Simulation summary

DFT-r2SCAN predicts that Ta at the Y position (TaY) (site 2 of 2) in Y3Pd12In in P4/mmm, tetragonal (1 in 6) has an average DOS within approximately ±0.4 eV of the Fermi level of 0.458 states/eV per atom. DFT-r2SCAN gives V4Al5Ga in P-1 a density of 4.737 g/cm3, a mean NN distance of 2.600 angstrom, a lattice parameter along the a axis of 4.884 angstrom, a lattice parameter b of 4.921 angstrom, a length of lattice vector c of 6.765 angstrom and an average bond length from Al to its 12 closest atoms of 2.759 angstrom. r2SCAN+D3(BJ)-ATM predicts that In4AlPAs4 in I-4m2, tetragonal has a ΔEf of -0.41 eV/atom. HSEsol gives Sr2CaMg3(110) in P4/mmm, tetragonal (5.7 Å film) an electron work function of 2.76 eV. HSEsol+SOC gives the (010) surface of La2GaAl5 in Amm2 (16.5 Å film) (remark: doubtful: it includes the strain energy of another functional's geometry) a surface energy per unit area of 1.30 J m⁻². r2SCAN+SOC predicts that the (110) surface of HfZrAg in I4mm (6.8 Å film) (remark: doubtful: it includes the strain energy of another functional's geometry) has a surface energy per unit area of 1.96 J m⁻². r2SCAN+D3(BJ) gives Te at the S position (TeS) in AgBiSF2 in Cmcm, orthorhombic (1 in 6) a calculated largest eigenvalue gap in the neighborhood of the Fermi level of 2.429 eV and a calculated HOMO-LUMO energy gap ΔEHL of 2.429 eV. DFT-PBEsol gives RhPd4Zn5(101) in P4/mmm, tetragonal (5.9 Å film) an average DOS within approximately ±0.2 eV of the Fermi level of 0.407 states/eV per atom.